{"formula": "RbKMg2Sb2", "sg": "P4mm", "xc": "PBEsol", "bulk modulus B_0 [GPa]": 24}
{"formula": "Co2Cu2Al", "sg": "I4/mmm", "xc": "EAM (force field)", "bulk modulus B_0 [GPa]": 94}
{"formula": "WMoIrRh", "sg": "Pmmm", "xc": "PBEsol", "bulk modulus B_0 [GPa]": 332}
{"formula": "BaGa2Sb", "sg": "P4mm", "xc": "HSE06", "bulk modulus B_0 [GPa]": 33}
{"formula": "NbInPb", "sg": "Cmcm", "xc": "PBEsol", "bulk modulus B_0 [GPa]": 102}
{"formula": "VRuCoSi₃", "sg": "R3m", "xc": "SevenNet-0 (machine-learned potential)", "bulk modulus B_0 [GPa]": 184}
{"formula": "HfZr₂Ni", "sg": "P4/mmm", "xc": "HSE06", "bulk modulus B_0 [GPa]": 119}
{"formula": "CuHg₂TlTe₄", "sg": "Cm", "xc": "MACE-MPA-0 (machine-learned potential)", "bulk modulus B_0 [GPa]": 35}